Relaxed structures from a DFT study of these cases:
- a Si dangling bond (backed by three O) with added H near the interface of SiO2 on Si(110) (model 2)
- a Si dangling bond (backed by three O) near the interface of SiO2 on Si(110) (model 2)

They can include metastable forms and reference structures, such as a clean host or a free molecule. Learned potentials proposed many of the starting structures, and made any amorphous part.

A periodic cell (H5O73Si153, net moment 1 μB), relaxed in r2SCAN:
231
Lattice="10.8886 0 0 0 11.5491 0 0.126 0.4346 30.8014" pbc="T T T"
Si 4.101 6.374 0.404
O 0.65 4.434 0.547
O 9.336 5.895 0.498
O 9.481 10.386 0.531
O 5.747 0.242 0.834
O 5.543 7.031 0.773
H 0.511 7.695 0.804
O 7.419 8.887 1.17
Si 2.667 2.061 1.63
Si 1.295 0.101 1.665
Si 8.137 2.243 1.709
Si 8.387 10.088 1.706
Si 6.737 4.071 1.773
Si 8.303 5.84 1.785
Si 6.718 7.543 1.772
Si 1.454 4.067 1.91
Si 2.591 9.699 1.87
Si 6.898 0.31 1.992
Si 1.282 7.796 2.077
Si 2.744 5.975 2.209
Si 4.06 2.076 3.615
Si 9.534 2.102 3.647
Si 10.896 0.154 3.662
Si 5.435 4.008 3.739
Si 4.12 9.773 3.686
Si 5.465 0.174 3.831
Si 0.038 3.988 3.794
Si 9.511 5.869 3.798
Si 5.522 7.864 3.808
Si 9.523 9.779 3.759
Si 10.795 7.815 3.904
Si 4.161 5.964 4
Si 1.374 0.162 5.6
Si 2.755 2.069 5.61
Si 8.194 2.076 5.621
Si 2.754 9.778 5.631
Si 6.805 0.177 5.742
Si 1.391 3.99 5.714
Si 6.791 3.972 5.673
Si 8.143 5.895 5.696
Si 1.374 7.86 5.729
Si 6.846 7.873 5.722
Si 8.177 9.808 5.691
Si 2.727 5.925 5.825
Si 0.039 0.156 7.559
Si 4.082 2.072 7.582
Si 9.546 2.077 7.562
Si 5.454 3.982 7.62
Si 10.912 3.992 7.63
Si 9.541 5.92 7.597
Si 5.463 7.855 7.628
Si 10.9 7.853 7.633
Si 4.09 9.783 7.587
Si 9.552 9.796 7.601
Si 5.454 0.154 7.652
Si 4.107 5.927 7.702
Si 1.376 0.158 9.501
Si 2.741 2.075 9.53
Si 8.197 2.07 9.504
Si 6.824 3.995 9.541
Si 8.191 5.914 9.526
Si 1.377 7.852 9.541
Si 6.832 7.854 9.536
Si 2.74 9.774 9.523
Si 8.195 9.777 9.534
Si 6.826 0.156 9.555
Si 1.375 4.003 9.565
Si 2.742 5.919 9.609
Si 9.548 2.087 11.433
Si 4.106 9.778 11.449
Si 10.909 11.701 11.428
Si 4.107 2.082 11.464
Si 5.48 3.994 11.491
Si 10.924 3.993 11.505
Si 4.11 5.919 11.517
Si 9.544 5.919 11.453
Si 5.468 7.844 11.457
Si 10.911 7.839 11.454
Si 9.549 9.775 11.458
Si 5.469 11.7 11.474
Si 1.407 7.826 13.344
Si 1.399 11.701 13.333
Si 2.782 2.055 13.419
Si 8.193 2.094 13.354
Si 1.4 3.98 13.447
Si 6.814 4.014 13.443
Si 8.189 5.929 13.377
Si 6.802 7.854 13.383
Si 2.748 9.767 13.377
Si 8.17 9.774 13.375
Si 6.838 11.723 13.381
Si 2.768 5.896 13.455
Si 10.944 7.851 15.24
Si 10.924 11.697 15.234
Si 9.544 2.077 15.267
Si 9.575 5.902 15.273
Si 5.415 7.86 15.295
Si 4.101 9.838 15.307
Si 9.577 9.761 15.251
Si 5.536 11.67 15.331
Si 4.128 2.059 15.379
Si 5.469 3.986 15.415
Si 10.93 3.978 15.385
Si 4.065 5.913 15.431
Si 8.155 5.806 17.14
Si 6.84 7.758 17.141
Si 1.472 8.053 17.093
Si 1.306 0.312 17.206
Si 8.184 1.96 17.181
Si 6.954 11.539 17.229
Si 2.738 2.159 17.305
Si 8.375 9.56 17.262
Si 2.819 9.951 17.289
Si 6.767 3.892 17.406
Si 1.298 4.051 17.415
Si 2.64 6.007 17.351
O 0.102 0.56 18.325
O 9.514 9.268 18.45
Si 9.829 1.617 18.823
Si 10.912 8.461 18.835
Si 9.421 5.78 19.09
Si 5.508 7.737 19.071
Si 5.59 11.783 19.12
O 10.623 6.907 19.209
Si 4.327 9.785 19.17
Si 4.001 1.964 19.293
Si 10.669 3.749 19.289
Si 3.957 5.969 19.296
Si 5.306 4.014 19.387
O 0.881 9.211 19.993
O 9.196 0.935 20.174
O 6.637 7.558 20.251
O 6.584 0.587 20.388
H 3.526 9.742 20.416
Si 7.988 6.742 20.657
O 1.549 11.633 20.846
O 7.789 2.976 20.894
Si 7.87 1.36 21.006
Si 2.649 1.25 21.189
O 8.976 7.899 21.216
Si 6.715 4.115 21.334
Si 1.028 10.159 21.321
O 1.422 5.17 21.379
Si 2.858 5.903 21.429
Si 0.703 3.726 21.457
O 1.802 2.548 21.645
O 7.496 5.521 21.612
O 10.41 10.112 21.925
O 2.574 7.3 22.134
Si 9.159 9.134 22.248
O 3.843 4.97 22.297
O 7.793 10.005 22.276
O 3.638 0.762 22.369
O 2.121 9.719 22.421
O 7.907 1.024 22.566
O 10.584 3.656 22.747
O 6.015 3.753 22.759
Si 2.836 8.488 23.215
Si 7.37 11.217 23.276
O 4.478 8.544 23.362
Si 4.94 4.76 23.474
O 5.779 11.246 23.509
O 9.396 8.409 23.649
Si 4.431 0.573 23.784
O 5.655 6.172 23.773
H 4.824 1.867 24.314
Si 10.972 3.516 24.334
O 1.67 3.798 24.399
Si 5.418 7.666 24.374
O 6.877 8.362 24.546
O 8.213 11.127 24.633
O 2.234 8.365 24.683
O 4.245 4.087 24.764
O 10.644 2.015 24.879
Si 8.44 8.074 24.902
O 3.471 11.373 24.879
O 2.699 6.098 25.231
O 10.176 4.521 25.32
O 8.59 6.526 25.255
Si 2.773 4.531 25.351
O 4.681 7.513 25.803
Si 2.979 7.606 26.035
O 9.035 9.047 26.056
Si 8.668 10.616 26.093
Si 9.626 5.748 26.213
Si 10.265 1.619 26.413
Si 3.305 11.516 26.493
O 9.893 11.582 26.561
O 10.825 6.7 26.664
H 3.127 8.921 26.721
O 8.924 2.432 26.802
O 3.182 1.538 26.875
O 2.471 4 26.857
H 5.737 6.92 26.935
O 6.455 1.492 27.034
O 7.369 10.611 27.034
O 1.909 10.886 27.047
O 6.753 3.974 27.221
O 4.71 11.021 27.17
O 0.617 2.089 27.364
O 6.512 6.718 27.502
O 2.346 6.951 27.495
Si 2.162 2.584 27.555
Si 7.513 2.588 27.561
O 8.816 5.403 27.579
Si 6.187 11.54 27.556
Si 7.225 5.367 27.914
Si 0.827 7.178 27.925
O 0.57 8.772 28.157
Si 1.341 10.162 28.382
O 2.5 2.767 29.148
O 6.428 11.598 29.15
O 7.885 2.458 29.16
O 0.32 6.374 29.259
O 2.619 10.04 29.341
O 0.334 11.091 29.255
O 6.976 5.111 29.52
O 9.741 4.169 29.837
O 3.977 0.802 29.938
O 5.123 3.104 29.974
O 10.201 1.636 30.212
Si 3.67 2.379 30.204
Si 9.055 2.766 30.245
O 4.486 5.478 30.347
O 3.426 7.869 30.304
Si 5.336 11.542 30.296
Si 5.793 4.516 30.446
Si 10.515 5.472 30.389
O 4.987 9.985 30.484
Si 3.461 9.466 30.551
Si 10.774 11.745 30.65

A periodic cell (H5O73Si153, net moment 1 μB), relaxed in r2SCAN:
231
Lattice="10.8886 0 0 0 11.5491 0 0.126 0.4346 30.8014" pbc="T T T"
Si 4.143 6.394 0.436
O 0.709 4.448 0.516
O 9.378 5.934 0.474
O 9.523 10.406 0.469
O 5.592 7.066 0.747
O 5.761 0.267 0.839
H 0.558 7.71 0.805
O 7.465 8.909 1.127
Si 1.327 0.127 1.677
Si 2.705 2.083 1.656
Si 8.161 2.264 1.727
Si 8.437 10.108 1.679
Si 6.779 4.104 1.783
Si 8.345 5.88 1.789
Si 6.76 7.579 1.774
Si 1.492 4.091 1.916
Si 2.617 9.717 1.894
Si 6.936 0.319 1.997
Si 1.311 7.807 2.094
Si 2.786 5.993 2.228
Si 4.106 2.092 3.637
Si 0.032 0.176 3.671
Si 9.569 2.125 3.662
Si 4.158 9.795 3.706
Si 9.548 9.798 3.746
Si 5.511 0.192 3.84
Si 0.075 4.013 3.794
Si 5.468 4.034 3.751
Si 9.547 5.889 3.804
Si 5.564 7.891 3.805
Si 10.826 7.841 3.916
Si 4.202 5.987 4.019
Si 1.407 0.179 5.613
Si 2.781 2.088 5.621
Si 8.219 2.096 5.631
Si 2.777 9.798 5.643
Si 1.428 4.01 5.719
Si 6.828 3.99 5.683
Si 8.169 5.917 5.697
Si 1.407 7.877 5.747
Si 6.88 7.893 5.728
Si 8.204 9.829 5.686
Si 6.84 0.192 5.759
Si 2.756 5.948 5.835
Si 0.06 0.174 7.562
Si 4.11 2.086 7.592
Si 9.574 2.092 7.572
Si 0.047 4.011 7.628
Si 5.477 4.002 7.624
Si 9.567 5.936 7.602
Si 0.034 7.873 7.639
Si 5.487 7.872 7.628
Si 4.115 9.796 7.599
Si 9.575 9.81 7.604
Si 5.477 0.171 7.658
Si 4.133 5.941 7.713
Si 1.399 0.169 9.502
Si 2.751 2.091 9.528
Si 8.209 2.087 9.503
Si 6.848 4.005 9.547
Si 8.201 5.929 9.524
Si 6.855 7.867 9.54
Si 2.749 9.789 9.523
Si 8.205 9.793 9.529
Si 6.851 0.168 9.562
Si 1.397 4.014 9.567
Si 2.752 5.935 9.61
Si 1.398 7.863 9.55
Si 10.918 0.164 11.424
Si 9.559 2.094 11.434
Si 5.476 7.857 11.449
Si 4.12 9.789 11.449
Si 5.478 0.165 11.469
Si 4.117 2.089 11.463
Si 5.485 4.006 11.486
Si 10.931 4.006 11.496
Si 4.122 5.927 11.518
Si 9.554 5.929 11.451
Si 10.92 7.853 11.45
Si 9.561 9.785 11.457
Si 8.187 2.104 13.347
Si 1.418 7.834 13.342
Si 1.404 11.705 13.332
Si 2.778 2.063 13.41
Si 1.409 3.985 13.438
Si 6.821 4.021 13.438
Si 2.766 5.905 13.444
Si 8.184 5.94 13.361
Si 6.811 7.864 13.377
Si 2.747 9.778 13.367
Si 8.169 9.786 13.367
Si 6.843 11.727 13.381
Si 10.941 7.861 15.228
Si 10.916 11.704 15.227
Si 9.538 2.081 15.259
Si 9.572 5.911 15.258
Si 5.412 7.869 15.281
Si 4.096 9.839 15.303
Si 9.57 9.762 15.253
Si 5.527 11.676 15.325
Si 4.126 2.061 15.369
Si 5.462 3.994 15.407
Si 10.92 3.987 15.363
Si 4.066 5.921 15.424
Si 8.146 5.818 17.116
Si 6.833 7.768 17.133
Si 1.458 8.061 17.095
Si 1.29 0.317 17.199
Si 8.173 1.961 17.174
Si 6.947 11.537 17.229
Si 2.721 2.163 17.284
Si 2.627 6.017 17.336
Si 8.37 9.567 17.263
Si 2.801 9.964 17.279
Si 6.766 3.901 17.399
Si 1.296 4.059 17.389
O 0.102 0.562 18.354
O 9.501 9.271 18.482
Si 9.813 1.619 18.808
Si 10.894 8.448 18.829
Si 9.394 5.783 19.069
Si 5.503 7.763 19.06
Si 5.59 11.785 19.12
Si 10.654 3.759 19.247
Si 4.308 9.796 19.163
Si 3.991 1.954 19.27
Si 3.953 5.983 19.281
O 10.596 6.908 19.255
Si 5.289 4.013 19.381
O 0.847 9.173 20.049
O 9.194 0.958 20.191
O 6.612 7.59 20.274
O 6.566 0.602 20.419
H 3.517 9.746 20.427
Si 7.955 6.742 20.635
O 7.782 2.993 20.943
O 1.526 11.621 20.886
Si 7.861 1.375 21.004
Si 2.644 1.251 21.156
O 8.948 7.882 21.248
Si 6.693 4.133 21.323
Si 0.947 10.175 21.31
Si 0.682 3.711 21.402
Si 2.855 5.88 21.403
O 1.421 5.154 21.451
O 1.788 2.539 21.637
O 7.441 5.555 21.636
O 10.348 10.131 21.957
O 2.527 7.252 22.238
Si 9.097 9.135 22.238
O 7.722 9.988 22.295
O 3.593 0.74 22.387
O 3.844 5.026 22.357
O 2 9.728 22.522
O 7.912 1.021 22.576
O 10.566 3.627 22.718
O 6.034 3.794 22.798
Si 2.846 8.522 23.111
Si 7.357 11.231 23.275
Si 4.947 4.762 23.496
O 4.422 8.578 23.457
O 5.766 11.261 23.545
O 9.332 8.45 23.672
Si 4.396 0.556 23.778
O 5.553 6.193 23.966
Si 10.944 3.444 24.281
H 4.733 1.839 24.372
O 1.671 3.61 24.37
Si 5.373 7.7 24.49
O 8.203 11.098 24.637
O 6.819 8.367 24.69
O 4.251 4.047 24.778
O 2.171 8.395 24.782
O 10.58 1.972 24.861
Si 8.417 8.075 24.934
O 3.455 11.289 24.877
H 1.849 9.248 25.138
O 2.56 5.943 25.157
O 8.63 6.52 25.229
Si 2.75 4.33 25.305
O 10.259 4.519 25.294
Si 2.902 7.279 25.945
O 4.455 7.688 25.865
O 9.034 9.031 26.091
Si 8.67 10.608 26.096
Si 9.672 5.735 26.171
Si 10.24 1.595 26.408
Si 3.335 11.45 26.498
O 9.927 11.543 26.543
O 10.889 6.707 26.618
O 8.894 2.383 26.791
O 2.482 3.936 26.844
O 3.09 1.431 26.914
O 2.02 10.568 26.956
O 7.387 10.627 27.049
O 6.419 1.505 27.065
O 4.745 10.973 27.15
O 6.804 3.982 27.199
O 0.593 2.084 27.345
O 6.607 6.687 27.333
O 2.314 7.328 27.421
O 8.88 5.405 27.542
Si 2.133 2.537 27.604
Si 7.508 2.578 27.593
Si 6.202 11.545 27.588
H 5.867 7.076 27.804
Si 7.297 5.348 27.916
Si 0.734 7.268 27.945
O 0.438 8.83 28.216
Si 1.343 10.16 28.422
O 7.899 2.493 29.173
O 2.507 2.761 29.159
O 0.369 6.36 29.218
O 0.423 11.216 29.203
O 6.452 11.598 29.165
O 2.629 9.985 29.332
O 6.977 5.161 29.491
O 9.757 4.199 29.82
O 4.01 0.826 29.904
O 5.129 3.146 29.945
O 10.226 1.673 30.171
Si 3.695 2.395 30.242
Si 9.075 2.795 30.283
O 4.53 5.529 30.314
O 3.47 7.875 30.296
Si 5.351 11.557 30.32
Si 10.547 5.479 30.408
O 4.994 9.998 30.445
Si 5.817 4.542 30.469
Si 3.474 9.469 30.594
Si 10.819 11.8 30.654

A periodic cell (H5O73Si153, charge -1), relaxed in r2SCAN:
231
Lattice="10.8886 0 0 0 11.5491 0 0.126 0.4346 30.8014" pbc="T T T"
O 0.731 4.5 0.504
O 9.398 5.943 0.498
Si 4.143 6.373 0.46
O 9.549 10.403 0.504
O 5.8 0.223 0.804
O 5.591 7.038 0.792
H 0.562 7.711 0.829
O 7.469 8.908 1.158
Si 2.714 2.074 1.647
Si 1.339 0.119 1.692
Si 8.166 2.268 1.738
Si 8.447 10.11 1.683
Si 6.788 4.104 1.796
Si 8.358 5.876 1.788
Si 6.77 7.569 1.782
Si 1.492 4.089 1.892
Si 2.638 9.713 1.898
Si 6.94 0.317 1.972
Si 1.322 7.812 2.109
Si 2.779 5.99 2.251
Si 4.102 2.094 3.633
Si 0.038 0.174 3.68
Si 9.564 2.116 3.671
Si 4.16 9.791 3.715
Si 5.509 0.193 3.823
Si 0.071 4.006 3.782
Si 5.47 4.034 3.758
Si 9.549 5.887 3.811
Si 5.564 7.886 3.816
Si 9.551 9.796 3.759
Si 10.826 7.839 3.924
Si 4.201 5.982 4.033
Si 1.401 0.178 5.621
Si 2.782 2.09 5.623
Si 8.22 2.097 5.642
Si 1.42 4.007 5.715
Si 6.821 3.988 5.694
Si 8.168 5.916 5.705
Si 6.876 7.89 5.739
Si 2.78 9.801 5.651
Si 8.2 9.831 5.693
Si 6.831 0.194 5.751
Si 2.753 5.948 5.844
Si 1.402 7.878 5.754
Si 0.055 0.178 7.575
Si 4.1 2.089 7.6
Si 9.568 2.093 7.584
Si 0.042 4.014 7.632
Si 5.469 4.005 7.634
Si 9.562 5.936 7.611
Si 5.479 7.877 7.639
Si 10.915 7.878 7.648
Si 4.11 9.8 7.61
Si 9.569 9.814 7.613
Si 5.471 0.177 7.659
Si 4.126 5.942 7.724
Si 1.386 0.174 9.521
Si 2.746 2.098 9.543
Si 8.204 2.094 9.519
Si 8.199 5.936 9.536
Si 2.747 9.797 9.54
Si 8.201 9.801 9.541
Si 6.836 0.173 9.569
Si 1.385 4.02 9.577
Si 6.836 4.011 9.558
Si 2.748 5.943 9.622
Si 1.386 7.869 9.562
Si 6.843 7.871 9.553
Si 10.906 0.175 11.442
Si 5.467 0.175 11.482
Si 4.108 2.098 11.479
Si 9.549 2.104 11.451
Si 5.477 4.018 11.5
Si 10.921 4.017 11.513
Si 4.111 5.935 11.534
Si 9.544 5.938 11.469
Si 5.466 7.866 11.467
Si 10.909 7.863 11.468
Si 4.108 9.794 11.469
Si 9.549 9.792 11.473
Si 6.829 0.193 13.396
Si 2.77 2.078 13.429
Si 8.18 2.119 13.368
Si 8.178 5.954 13.389
Si 1.399 7.842 13.366
Si 6.792 7.873 13.4
Si 2.736 9.79 13.39
Si 8.158 9.799 13.384
Si 1.39 11.718 13.351
Si 1.392 3.997 13.462
Si 6.805 4.034 13.456
Si 2.757 5.919 13.465
Si 10.902 11.717 15.247
Si 9.527 2.095 15.283
Si 9.556 5.92 15.291
Si 5.394 7.885 15.307
Si 10.925 7.875 15.256
Si 9.556 9.775 15.268
Si 4.081 9.859 15.325
Si 5.515 11.694 15.341
Si 4.112 2.079 15.391
Si 5.449 4.012 15.425
Si 10.911 4.001 15.395
Si 4.047 5.935 15.448
Si 1.44 8.079 17.124
Si 1.281 0.334 17.217
Si 8.159 1.979 17.196
Si 8.125 5.832 17.153
Si 6.804 7.778 17.164
Si 6.927 11.557 17.244
Si 2.712 2.182 17.313
Si 8.342 9.585 17.273
Si 2.792 9.978 17.305
Si 6.741 3.911 17.419
Si 1.274 4.072 17.43
Si 2.611 6.034 17.366
O 0.082 0.588 18.346
O 9.475 9.292 18.472
Si 9.798 1.636 18.839
Si 10.87 8.487 18.86
Si 9.379 5.805 19.108
Si 5.471 7.76 19.098
Si 5.57 11.799 19.136
O 10.582 6.933 19.237
Si 4.294 9.808 19.192
Si 3.966 1.96 19.305
Si 10.627 3.775 19.301
Si 3.917 5.983 19.321
Si 5.266 4.021 19.399
O 0.815 9.239 20.038
O 9.176 0.956 20.196
O 6.599 7.581 20.281
O 6.561 0.614 20.401
H 3.481 9.783 20.433
Si 7.95 6.761 20.684
O 7.766 2.988 20.927
O 1.462 11.658 20.905
Si 7.848 1.367 21.037
Si 2.597 1.26 21.2
Si 6.684 4.127 21.334
O 8.94 7.9 21.263
O 1.336 5.199 21.444
Si 2.788 5.903 21.445
Si 0.93 10.186 21.365
Si 0.645 3.733 21.475
O 1.783 2.589 21.621
O 7.44 5.541 21.637
O 10.339 10.094 22.006
O 2.526 7.294 22.195
O 3.75 4.942 22.319
Si 9.073 9.125 22.324
O 7.723 10.009 22.293
O 3.563 0.779 22.399
O 2.033 9.742 22.469
O 7.892 1.026 22.592
O 10.564 3.604 22.792
O 5.974 3.779 22.763
Si 2.759 8.523 23.218
Si 7.348 11.222 23.326
O 4.38 8.598 23.421
O 5.734 11.259 23.447
Si 4.872 4.742 23.465
O 9.229 8.381 23.721
Si 4.414 0.579 23.779
O 5.471 6.186 23.839
H 4.813 1.871 24.309
Si 10.929 3.405 24.376
Si 5.282 7.682 24.432
O 1.664 3.491 24.454
O 6.735 8.296 24.645
O 2.14 8.336 24.715
O 8.105 11.107 24.696
O 4.225 4.037 24.767
O 3.49 11.374 24.902
O 10.505 1.963 24.967
Si 8.306 7.986 24.991
O 2.453 5.874 25.145
O 8.528 6.395 25.176
H 10.248 10.303 25.239
Si 2.731 4.307 25.339
O 10.288 4.534 25.343
Si 2.77 7.306 25.81
O 4.392 7.553 25.817
Si 8.972 10.503 26.011
Si 9.6 5.735 26.178
O 8.832 8.809 26.234
Si 3.415 11.474 26.526
Si 10.204 1.671 26.554
O 10.788 6.735 26.623
O 8.96 2.651 26.911
O 2.557 3.95 26.9
O 9.768 11.735 26.907
O 3.173 1.458 26.979
O 7.563 10.592 27.012
O 2.098 10.654 27.043
O 6.538 1.477 27.066
O 4.849 10.987 27.122
H 5.583 6.855 27.206
O 6.711 3.974 27.303
O 2.25 7.334 27.34
O 0.635 2.164 27.406
O 6.521 6.699 27.358
Si 6.378 11.467 27.509
Si 2.184 2.55 27.633
Si 7.525 2.606 27.631
O 8.803 5.452 27.57
Si 7.22 5.379 27.922
Si 0.698 7.319 27.887
O 0.431 8.878 28.225
Si 1.363 10.188 28.418
O 6.512 11.543 29.13
O 7.884 2.496 29.242
O 2.544 2.771 29.208
O 0.354 6.415 29.204
O 0.47 11.245 29.251
O 2.601 9.964 29.401
O 6.968 5.202 29.532
O 9.768 4.218 29.847
O 4.047 0.798 29.909
O 5.174 3.118 29.999
Si 3.738 2.363 30.239
O 10.244 1.698 30.253
Si 9.085 2.814 30.288
O 3.474 7.853 30.335
Si 5.406 11.522 30.255
O 4.505 5.474 30.395
Si 10.563 5.519 30.375
Si 5.832 4.534 30.479
O 5.019 9.973 30.459
Si 3.501 9.452 30.595
Si 10.833 11.806 30.664

A periodic cell (H5O73Si153, charge +1), relaxed in r2SCAN:
231
Lattice="10.8886 0 0 0 11.5491 0 0.126 0.4346 30.8014" pbc="T T T"
Si 4.137 6.381 0.431
O 0.711 4.447 0.481
O 9.381 5.933 0.462
O 9.53 10.404 0.478
O 5.833 0.283 0.791
O 5.59 7.042 0.751
H 0.556 7.71 0.805
O 7.465 8.908 1.132
Si 2.711 2.065 1.649
Si 1.332 0.116 1.701
Si 8.444 10.1 1.684
Si 8.162 2.268 1.761
Si 6.773 4.103 1.776
Si 8.344 5.878 1.779
Si 6.757 7.574 1.765
Si 1.487 4.075 1.887
Si 2.609 9.701 1.929
Si 6.949 0.315 1.998
Si 1.303 7.791 2.099
Si 2.777 5.978 2.222
Si 4.104 2.088 3.631
Si 0.029 0.17 3.683
Si 9.573 2.122 3.681
Si 5.465 4.032 3.747
Si 4.158 9.783 3.719
Si 5.504 0.185 3.829
Si 0.077 4.007 3.78
Si 9.541 5.878 3.797
Si 5.56 7.879 3.801
Si 9.55 9.786 3.751
Si 10.818 7.827 3.919
Si 4.194 5.978 4.013
Si 1.404 0.176 5.617
Si 2.781 2.088 5.617
Si 8.218 2.096 5.641
Si 6.835 0.189 5.75
Si 1.426 4.008 5.711
Si 6.821 3.985 5.682
Si 8.166 5.911 5.695
Si 1.402 7.872 5.745
Si 6.876 7.885 5.723
Si 2.777 9.796 5.652
Si 8.199 9.826 5.685
Si 2.756 5.947 5.833
Si 0.057 0.177 7.567
Si 4.106 2.088 7.591
Si 9.574 2.093 7.577
Si 0.046 4.014 7.624
Si 5.471 4.003 7.623
Si 9.567 5.935 7.597
Si 5.484 7.876 7.627
Si 10.918 7.875 7.638
Si 4.116 9.798 7.604
Si 9.574 9.811 7.602
Si 5.474 0.176 7.655
Si 4.133 5.943 7.711
Si 1.395 0.174 9.509
Si 2.753 2.098 9.532
Si 8.211 2.095 9.51
Si 6.845 4.011 9.544
Si 8.205 5.937 9.52
Si 1.395 7.87 9.549
Si 6.853 7.872 9.537
Si 2.753 9.798 9.53
Si 8.209 9.802 9.53
Si 6.846 0.173 9.56
Si 1.395 4.021 9.563
Si 2.756 5.944 9.608
Si 10.916 0.178 11.43
Si 9.562 2.107 11.437
Si 9.558 5.941 11.448
Si 5.478 0.177 11.473
Si 4.122 2.1 11.464
Si 5.487 4.021 11.486
Si 10.932 4.019 11.498
Si 4.124 5.938 11.517
Si 5.476 7.869 11.45
Si 10.92 7.866 11.453
Si 4.121 9.797 11.455
Si 9.562 9.795 11.458
Si 1.417 7.848 13.347
Si 1.407 11.723 13.335
Si 6.846 0.196 13.384
Si 2.785 2.081 13.413
Si 8.193 2.123 13.352
Si 1.411 4 13.441
Si 6.822 4.037 13.438
Si 2.771 5.924 13.447
Si 8.191 5.958 13.363
Si 6.809 7.878 13.379
Si 2.751 9.795 13.375
Si 8.173 9.804 13.368
Si 10.943 7.883 15.236
Si 10.922 11.725 15.232
Si 9.546 2.099 15.262
Si 9.579 5.928 15.256
Si 5.412 7.891 15.284
Si 9.576 9.784 15.25
Si 4.103 9.866 15.308
Si 5.535 11.7 15.332
Si 4.133 2.083 15.373
Si 5.466 4.015 15.407
Si 10.926 4.006 15.37
Si 4.069 5.94 15.426
Si 8.144 5.84 17.108
Si 6.832 7.792 17.135
Si 1.467 8.086 17.098
Si 1.3 0.338 17.203
Si 8.183 1.986 17.179
Si 6.951 11.564 17.24
Si 2.732 2.187 17.292
Si 2.63 6.038 17.341
Si 8.37 9.595 17.257
Si 2.812 9.989 17.285
Si 6.769 3.918 17.395
Si 1.3 4.078 17.397
O 0.108 0.585 18.346
O 9.504 9.297 18.462
Si 9.824 1.64 18.815
Si 10.895 8.478 18.828
Si 9.406 5.797 19.047
Si 5.491 7.781 19.057
Si 5.594 11.814 19.134
O 10.605 6.924 19.213
Si 4.311 9.823 19.176
Si 3.996 1.984 19.284
Si 10.66 3.779 19.266
Si 3.955 5.999 19.283
Si 5.306 4.041 19.384
O 0.832 9.213 20.038
O 9.199 0.973 20.188
O 6.596 7.576 20.266
O 6.572 0.639 20.427
H 3.508 9.778 20.427
Si 7.962 6.757 20.6
O 1.509 11.659 20.879
Si 7.876 1.396 21.015
O 7.807 3.014 20.957
O 8.954 7.94 21.129
Si 2.629 1.279 21.166
Si 6.723 4.165 21.324
Si 0.948 10.201 21.319
Si 0.693 3.763 21.426
O 1.416 5.21 21.423
Si 2.857 5.933 21.409
O 1.782 2.577 21.647
O 7.494 5.578 21.631
O 10.327 10.162 21.94
O 2.576 7.317 22.186
Si 9.072 9.166 22.153
O 7.691 10.008 22.227
O 3.807 5.007 22.347
O 3.595 0.766 22.377
O 1.984 9.752 22.5
O 7.939 1.027 22.585
O 10.612 3.716 22.777
O 6.04 3.831 22.782
Si 2.759 8.541 23.205
Si 7.351 11.229 23.244
Si 4.936 4.791 23.47
O 4.382 8.646 23.464
O 5.774 11.292 23.539
O 9.232 8.398 23.563
Si 4.399 0.584 23.77
O 5.543 6.238 23.878
H 4.753 1.877 24.334
Si 0.113 3.459 24.323
O 1.727 3.468 24.441
Si 5.286 7.721 24.454
O 8.212 11.001 24.596
O 2.128 8.316 24.714
O 6.75 8.377 24.709
O 4.293 4.086 24.787
Si 8.323 8.036 24.811
O 10.495 2.025 24.877
O 3.475 11.334 24.876
O 8.591 6.483 25.139
O 2.447 5.851 25.16
Si 2.786 4.287 25.334
O 10.425 4.613 25.376
Si 2.783 7.287 25.789
O 4.392 7.574 25.838
O 9.09 8.934 25.993
Si 8.708 10.552 26.049
Si 9.584 5.731 26.136
Si 10.279 1.56 26.42
H 10.106 7.941 26.438
Si 3.383 11.427 26.493
O 9.946 11.5 26.496
O 10.599 7.043 26.662
O 8.981 2.357 26.928
O 2.557 3.894 26.883
O 3.232 1.413 26.959
O 7.45 10.492 27.031
O 2.054 10.634 27.028
O 6.529 1.38 27.059
O 4.798 10.884 27.107
O 6.816 3.872 27.221
O 6.583 6.592 27.232
O 0.688 1.993 27.295
H 5.653 6.828 27.305
O 2.215 7.256 27.314
O 8.84 5.392 27.509
Si 2.212 2.482 27.606
Si 7.544 2.489 27.647
Si 6.256 11.42 27.563
Si 7.243 5.282 27.884
Si 0.761 7.334 28.006
O 0.476 8.877 28.306
Si 1.394 10.225 28.464
O 0.322 6.312 29.147
O 6.485 11.462 29.145
O 7.87 2.429 29.245
O 2.508 2.701 29.182
O 0.438 11.257 29.23
O 2.65 10.018 29.403
O 6.953 5.144 29.466
O 9.711 4.189 29.82
O 4.065 0.793 29.894
O 5.13 3.131 29.945
O 10.244 1.693 30.225
Si 3.716 2.35 30.241
Si 9.061 2.778 30.32
O 4.513 5.51 30.32
O 3.458 7.873 30.308
Si 5.398 11.517 30.312
Si 10.526 5.456 30.392
Si 5.805 4.529 30.46
O 5.014 9.976 30.537
Si 3.488 9.462 30.645
Si 10.829 11.81 30.685
